Simulation summary

At the RPBE level, interstitial carbon (Cᵢ) diffusion in Co (P6₃/mmc) (ferromagnetic, at the highest saddle point for migration in the (001) plane, C coordinated by 6 Co) shows a shortest C-Co distance of 1.73 Å, a distance of C from the nearest ideal Co site of 1.25 Å and a length of C's hop of 2.52 Å.